Computed values

Calculations on Fe2CoAl in P4/mmm, no. 123 with MACE-MPA-0 (machine-learned potential) (remark: doubtful: it relaxed to a cell whose proportions differ from the given one's by over 8%) yield a Hill shear modulus of 67.61 GPa, a VRH Young's modulus of 176.2 GPa, a c11 of 208.5 GPa, a c12 of 134.2 GPa, a c13 of 136.6 GPa and a c33 of 148.3 GPa.

With DFT (PBE), we obtain for Mg2AsI in R3m, no. 160 a Hill shear modulus of 7.86 GPa, a VRH Young's modulus of 20.33 GPa, a c11 of 53.35 GPa, a c12 of 27.34 GPa and a c13 of 5.11 GPa.

With PET-OMAD-S (machine-learned potential), we obtain for Pt in Fm-3m a Hill shear modulus of 39.66 GPa, a VRH Young's modulus of 113.3 GPa, a c11 of 296.9 GPa, a c12 of 246.9 GPa and a c44 of 54.09 GPa. As measured, it has a shear modulus of 61 GPa (fcc), a Young's modulus of 168 GPa (fcc), a C11 of 346.7 GPa (cubic, single crystal), a C12 of 250.7 GPa (single crystal, 300 K) and a C44 of 76.5 GPa (single crystal, 300 K).

With MACE-MPA-0 (machine-learned potential), we obtain for ZrNbCN in P4/mmm a Hill shear modulus of 143.9 GPa, a VRH Young's modulus of 370.2 GPa, a c11 of 514.0 GPa, a c12 of 265.3 GPa, a c13 of 144.2 GPa and a c33 of 484.5 GPa.

With DFT (PBEsol), we obtain for InGaPAs in Pmm2, no. 25 a Hill shear modulus of 36.44 GPa, a VRH Young's modulus of 92.66 GPa, a Hill-averaged Poisson ratio of 0.271, an empirically estimated Vickers hardness of 5.503 GPa and a longitudinal sound speed in the polycrystalline material of 4.803 km/s.

Calculations on Mg4CdTe5 in R3m with MACE-MPA-0 (machine-learned potential) yield a Hill shear modulus of 11.66 GPa, a VRH Young's modulus of 31.40 GPa, a c11 of 53.23 GPa, a c12 of 26.52 GPa, a c13 of 22.88 GPa and a c33 of 56.10 GPa.

Calculations on Ga4Se3S in P3m1, no. 156 with MACE-MPA-0+D3(BJ) (machine-learned potential) yield a Hill shear modulus of 21.99 GPa, a VRH Young's modulus of 55.15 GPa, a c11 of 96.79 GPa, a c12 of 29.95 GPa, a c13 of 12.81 GPa and a c33 of 52.68 GPa.

With r2SCAN meta-GGA, we obtain for CsKMgSe2 in P-4m2, no. 115 a Hill shear modulus of 8.61 GPa, a VRH Young's modulus of 23.26 GPa, a c11 of 34.73 GPa, a c12 of 23.91 GPa and a c13 of 17.37 GPa.

With EAM (force field), we obtain for CoCu3 in P-6m2, no. 187 a Hill shear modulus of 52.02 GPa, a VRH Young's modulus of 138.8 GPa, a c11 of 226.8 GPa, a c12 of 121.7 GPa, a c13 of 74.41 GPa and a c33 of 259.4 GPa.

Calculations on Al2NP in P3m1, no. 156 with optB88-vdW yield a Hill shear modulus of 63.88 GPa, a VRH Young's modulus of 160.7 GPa, a c11 of 191.5 GPa, a c12 of 68.17 GPa, a c13 of 55.66 GPa and a c33 of 256.4 GPa.

With PET-OMat-S (machine-learned potential), we obtain for Al2Ni3P in R-3m, no. 166 a Hill shear modulus of 57.45 GPa, a VRH Young's modulus of 154.0 GPa, a c11 of 233.7 GPa, a c12 of 119.7 GPa, a c13 of 102.0 GPa and a c33 of 339.6 GPa.

With DFT (PBEsol), we obtain for Ba2YTaO6 in Fm-3m a Hill shear modulus of 84.59 GPa, a VRH Young's modulus of 213.8 GPa, a c11 of 308.1 GPa, a c12 of 72.48 GPa and a c44 of 67.60 GPa.

With PET-OMAD-S (machine-learned potential), we obtain for Ti2ZnN2 in P4mm, no. 99 a Hill shear modulus of 30.17 GPa, a VRH Young's modulus of 82.63 GPa, a c11 of 196.3 GPa, a c12 of 155.3 GPa, a c13 of 51.40 GPa and a c33 of 121.5 GPa.

With PET-OMat-S (machine-learned potential), we obtain for YSc2N3 in P21/m a Hill shear modulus of 132.5 GPa, a VRH Young's modulus of 316.9 GPa, a Hill-averaged Poisson ratio of 0.196, a longitudinal sound speed in the polycrystalline material of 8.502 km/s, an aggregate shear-wave velocity VS of 5.228 km/s and a θD^el of 738.0 K.

Calculations on AsSe in Fm-3m, no. 225 (on the lattice of AsTe) with MACE-MPA-0 (machine-learned potential) yield a Hill shear modulus of 22.07 GPa, a VRH Young's modulus of 53.17 GPa, a c11 of 91.72 GPa, a c12 of -0.84 GPa, a c44 of 12.76 GPa and a Hill-averaged Poisson ratio of 0.205. When unstrained AsSe (amorphous) is measured, the Young's modulus is 12.96 GPa.

With SevenNet-l3i5 (machine-learned potential), we obtain for Ca3TiCBi2 in P-6m2 a Hill shear modulus of 17.57 GPa, a VRH Young's modulus of 48.06 GPa, a c11 of 78.95 GPa, a c12 of 59.00 GPa, a c13 of 39.20 GPa and a c33 of 112.3 GPa.